LDA gives NiAs-type TiSb a lowest optical phonon at the zone centre (negative if imaginary) of 145.7 cm⁻¹.
MACE-MPA-0 (machine-learned potential) predicts that NaCdSi (space group P4/nmm) has a lowest optical phonon at the zone centre (negative if imaginary) of 82.52 cm⁻¹.
PET-OMat-S (machine-learned potential) predicts that Y3FeSn (space group Pm-3m) has a lowest optical phonon at the zone centre (negative if imaginary) of 60.53 cm⁻¹.
MACE-MPA-0 (machine-learned potential) predicts that ThSnSe3 (space group P21/m) has a lowest optical phonon at the zone centre (negative if imaginary) of 37.57 cm⁻¹.
PET-OMat-S (machine-learned potential) predicts that Pt3Ag2Cu2 (space group C2/m) has a lowest optical phonon at the zone centre (negative if imaginary) of 75.68 cm⁻¹.
GGA-PBEsol predicts that Ni9ZnSn2 (space group P4/mmm) has a lowest optical phonon at the zone centre (negative if imaginary) of 94.77 cm⁻¹.
SevenNet-0 (machine-learned potential) gives LiTiPb2O6 (space group R3) a lowest optical phonon at the zone centre (negative if imaginary) of 88.05 cm⁻¹.
SevenNet-0 (machine-learned potential) gives NbRu2CoAl2 (space group Pmma) a lowest optical phonon at the zone centre (negative if imaginary) of 35.51 cm⁻¹.
rev-vdW-DF2 gives Ge3SSe5 (space group P31m) a lowest optical phonon at the zone centre (negative if imaginary) of 65.44 cm⁻¹.
GGA-PBEsol gives VFe3 (space group Pm-3n) (remark: doubtful) a lowest optical phonon at the zone centre (negative if imaginary) of 153.1 cm⁻¹.
SevenNet-0 (machine-learned potential) gives HfGeO4 (space group I-4m2) a lowest optical phonon at the zone centre (negative if imaginary) of 122.8 cm⁻¹.
r²SCAN predicts that CoAu2Ga2 (space group P3m1) (remark: doubtful) has a lowest optical phonon at the zone centre (negative if imaginary) of 59.04 cm⁻¹.